Simulation summary

cubic diamond (C), Cd substitutional, charge 0, spin 1, about C3v symmetry, nucleus: C with 3 C at 1.49 Å and 1 Cd at 1.89 Å, 3.15 Å from the atom with the most spin by HSE06 => smallest-magnitude principal component of the carbon-13 HFC tensor -3.58 MHz, principal ¹³C hyperfine coupling constant of intermediate magnitude -3.58 MHz, A(¹³C) principal value (largest in magnitude) -5.74 MHz, core-polarization correction to the ¹³C Fermi-contact hyperfine coupling 0.29 MHz